First-principles data

Calculations on the product complex in the In(SiCl<sub>3</sub>)F<sub>2</sub> + HF silylation channel of the gas-phase InF<sub>3</sub> + SiHCl<sub>3</sub> reaction (spin multiplicity 1) with ωB97X-D3(BJ) yield a In-F distance (bond that the reaction breaks) of 2.34 Å, a In-F Mayer bond order (bond that the reaction breaks) of 0.28, a H-Si distance (bond that the reaction breaks) of 4.13 Å, a H-Si Mayer bond order (bond that the reaction breaks) of 0.00, a In-Si distance (bond that the reaction forms) of 2.50 Å and a In-Si Mayer bond order (bond that the reaction forms) of 0.90. With r2SCAN with HSE06 band edges, we obtain for As<sub>Al</sub> in AlGa<sub>3</sub>P<sub>4</sub> (space group P-43m) (ordered phase of the alloy) (remark: such peaks were too low in GaN) an emission peak if radiative (hole capture at charge 0) of 1.17 eV. With r2SCAN+rVV10, we obtain for the etch step (*N)SiF3 + HCl(g) + NH3(g) → *NH + NH3(g) + SiClF3(g) (HCl breaking the last Si-N back bond, with NH3 as the proton's relay; once the site has reacted with 2 HF) on β-Si<sub>3</sub>N<sub>4</sub>(0001) with a mixed termination of 6.0 NH<sub>2</sub> nm⁻² and 6.0 NH nm⁻² (1.50 nm² supercell) a theoretical gap of the thin slab with its surface states (before the step) of 3.97 eV and a theoretical gap of the thin slab with its surface states (after the step, with any gaseous product gone) of 3.72 eV. With PBEsol on HSE06 geometries, we obtain for N on B's site in BN (space group F-43m) (charge +1, spin 1/2, about C3v symmetry, nucleus: B with 4 N at 1.51 to 1.57 Å, 1.51 Å from the atom with the most spin, mean of 3 alike) (remark: the sign means little, as η is near 1) a quadrupole coupling eQVzz/h of ¹¹B of -0.34 MHz. With DFT-r2SCAN, we obtain for a Ga atom (bonded to 5 O; 3.45 Å from the defect) at an O vacancy holding one H (charge +1; as H on metal; the missing O was bonded to 2 In, 1 Ga and 1 Zn; nearest metals Ga at 2.1 Å, In at 2.2 Å, Zn at 2.3 Å, In at 2.9 Å and Ga at 3.5 Å) in amorphous 2:3:1 indium-gallium-zinc oxide (remark: not checked against measurements; a learned potential made the glass; without the cell's charged background, about 0.2 eV higher per unit of positive charge; with the core hole its sign may differ) an initial-state Ga 1s binding-energy shift (relative to its element's mean in the defect-free film) of -0.48 eV and an initial-state Ga 1s binding-energy shift (relative to the same atom without the defect) of 0.14 eV. Calculations on one impact of a neutral 25 eV Ar atom on GaN(0001) with 0.75 ML Cl (three per four top-layer Ga atoms) (incident along the surface normal, on a trajectory passing 1.42 Å from the Cl atom 1.8 Å above the top and 0.16 Å from the Ga atom 0.1 Å below the top, substrate at 0 K) with r2SCAN molecular dynamics (remark: one trajectory, not a mean) yield a kinetic energy of the atoms that stay (at the run's end, after 458 fs) of 6.52 eV, a gain in potential energy (at the run's end, after 458 fs) of 8.82 eV and an energy carried off by the damping that stands for the surrounding solid (at the run's end, after 458 fs) of 6.54 eV. With DFT-HSE06, we obtain for an O vacancy with added NH near the interface of amorphous Al2O3 on ZnO(11-20) (0.5 Å into the amorphous Al2O3 from interface 1) (remark: one site in one model; a metastable level; the glass itself may hold the carrier; the passivant doesn't stay bonded at the defect; this method missed its lab check) a transition level above valence band of ZnO (+1/0) of 0.92 eV. With r2SCAN with semicore states, we obtain for an O atom (bonded to 1 Ga and 2 Zn at 1.84 to 1.97 Å) in amorphous 1:1:2 indium-gallium-zinc oxide (sample 7, generated by quenching, no defect introduced) (remark: such values missed their lab check; a learned potential made the glass) a quadrupole coupling C_Q of ¹⁷O of 5.02 MHz. Calculations on an O atom (bonded to 1 In and 3 Zn; 3.52 Å from the defect) at interstitial H (charge +1; as a hydroxyl; nearest metals In at 2.7 Å, In at 2.8 Å, Zn at 2.8 Å, Zn at 2.8 Å and Ga at 3.1 Å) in amorphous 2:1:3 indium-gallium-zinc oxide with DFT-r2SCAN (remark: such values missed their lab check; a learned potential made the glass; includes a lasting rearrangement of the glass) yield a quadrupole coupling C_Q of ¹⁷O of -1.83 MHz and a field-gradient asymmetry η of 0.16. With ωB97X-D3(BJ), we obtain for the gas-phase reaction between Nb(CH<sub>3</sub>O)<sub>5</sub> and OH yielding Nb(CH<sub>3</sub>O)<sub>4</sub>(HCHO) and H<sub>2</sub>O by abstraction a Hirshfeld charge on the Nb in the first product of 1.00 e, a O-H distance (new bond in the second product) of 0.96 Å, a O-H Mayer bond order (new bond in the second product) of 1.00 and a Hirshfeld charge on the O in the second product of -0.33 e. Calculations on the Ca<sub>Y</sub>–N<sub>O</sub> center in cubic yttrium sesquioxide (space group Ia-3) (defect charge -1, S = 1/2, Y position (6 × O, d<sub>avg</sub> = 2.28 Å), ~C1 point symmetry) with DFT-HSE06 yield a net spin on all the Ca atoms of 0.03 electrons, a net spin on all the N atoms of 0.88 electrons, a net spin on all the O atoms of 0.09 electrons and a net spin on all the Y atoms of -0.01 electrons. With ωB97X-D3(BJ), we obtain for the insertion reaction Ta(CH<sub>3</sub>)<sub>3</sub>Cl<sub>2</sub> + GeH<sub>2</sub> → Ta(GeH<sub>2</sub>CH<sub>3</sub>)(CH<sub>3</sub>)<sub>2</sub>Cl<sub>2</sub> in the gas phase a transition-state entropy at 298 K and 1 bar (relative to the separated reactants, singlet path) of -161.6 J/(mol K) and a zero-point contribution to the transition-state enthalpy (relative to the separated reactants, singlet path) of 10.5 kJ/mol. Calculations on amorphous BN (sp²-bonded) containing one interstitial Ir atom (averaged over the lowest-energy site in each cell) with DFT-r2SCAN (remark: not checked against measurements; the glass is a bond-switching model; the guest binds to a flaw of the glass in some cells) yield a transition level above valence band (+1/0) of 0.58 eV and a transition level above valence band (0/-1) of 1.21 eV. With HSE06-D3(BJ), we obtain for the band of the bend of OH bonded to Hf and Si (one mode per cell) at the reacting site before the step O-HfBr3* + H2S → O-HfBr2(SH)* + HBr (earlier: HfBr4 binds at O-H and loses Br as HBr) on α-cristobalite SiO<sub>2</sub>(101) surface with 4.9 single silanol groups per nm² (1.6 nm² supercell) (remark: not checked against measurements) an infrared intensity (per cell, field normal to the surface) of 120 km/mol. With DFT-r2SCAN, we obtain for Hf<sub>Nb</sub> in NbSi<sub>2</sub> (niobium disilicide) (space group P6<sub>2</sub>22) (remark: not checked against measurements) a solution energy (against bulk Hf and bulk Nb) of 0.21 eV. Calculations on the reaction O(surface) + Br2(g) → 2 Br(surface) + 1/2 O2(g) on initially bare a-Al<sub>2</sub>O<sub>3</sub> after replacement of 5.4 O/nm² with Br (2 Br per O replaced) (surface unit cell of 1.11 nm²) with rev-vdW-DF2//r2SCAN+rVV10 (remark: not checked against measurements; a rebuilt layer, which a real surface needn't reach; one patch of a glass that a learned potential made; the slab may be too thin) yield a mean reaction energy (from zero up to this coverage) of 0.89 eV.